Simulation summary

rev-vdW-DF2 gives SiH2Cl2 adsorbed on silicon-terminated CoSi2(111) with a precoverage of 4.0 cyclopentadienyl per nm² (in-plane cell area 1.49 nm²) (remark: the layer has a lower arrangement that the search missed) a longest Cl-Si bond length within the adsorbate of 2.07 Å and a Si-H bond length within the adsorbate of 1.48 Å.